Calculated properties

Crystal  Space group  Functional  Result
Y2NiIrAl  Imm2  DFT (r2SCAN)  EFG Vzz (Al) 3.31 ×10²¹ V/m²; asymmetry parameter η of the Al EFG tensor 0.61; size of the Al NMR quadrupolar coupling CQ 11.7 MHz; highest nuclear quadrupole resonance frequency of aluminum 3.31 MHz
Zn₃La₄Ge  P4/mmm, No. 123  DFT (r2SCAN)  EFG Vzz (Ge) 5.53 ×10²¹ V/m²; asymmetry parameter η of the Ge EFG tensor 0.00; size of the Ge NMR quadrupolar coupling CQ 26.2 MHz; highest nuclear quadrupole resonance frequency of germanium 4.37 MHz